| crystal | symmetry | method | result |
|---|---|---|---|
| Zr3Ti2Cu3 | Immm | r2SCAN | calculated band gap 0.0 eV |
| monoclinic Ba3Hf2MoO9 (barium hafnium molybdenum oxide) | C2/m | r2SCAN+U | field gradient Vzz (Hf) -3.48 ×10²¹ V/m²; field gradient's asymmetry (Hf) 0.22; quadrupole coupling size (Hf) 284 MHz; highest NQR line (Hf) 60.5 MHz; field gradient Vzz (Mo) -10.3 ×10²¹ V/m²; field gradient's asymmetry (Mo) 0.06 |
| PdSnAs | P21/c | r2SCAN | states at Fermi level with spin-orbit coupling 0.17 per eV per atom |
| tetragonal ZnIn4 intermetallic | I4/m | r2SCAN | energy of formation 0.1 eV/atom |